{"compound": "C11b MoSi2 with S substituted on Si sites at the (114)[1-10] symmetric tilt grain boundary", "system": "solute coverage of one atom per 0.81 nm²", "method": "PBEsol", "remark": "not checked against measurements", "segregation energy from a substitutional site in bulk MoSi2 (negative if bound) (most stable site) [eV]": -1.17}